Calculated properties

4H-Ge (P63/mmc), +4.5% biaxial strain in the (0001) plane, other dimensions held / GGA-PBEsol / strain-induced change in total energy: 39.77 meV/atom / average of the two in-plane principal stresses (tension taken as positive): 6.053 GPa
GdRhAg12 (Fm-3c) / PBE+U / E_f: 0.04 eV/atom